Calculations on the Cu2S2SeSn(001) surface [Cc, No. 9] with RPBE (remark: relaxed again to a volume 9% larger than its try's) yield a DFT (RPBE) adsorption energy for H* of -0.23 eV.

Calculations on the AgAsIn2Te2(001) surface [I-4m2, No. 119] with RPBE (remark: relaxed again to a volume 9% larger than its try's) yield a DFT (RPBE) adsorption energy for H* of 1.58 eV.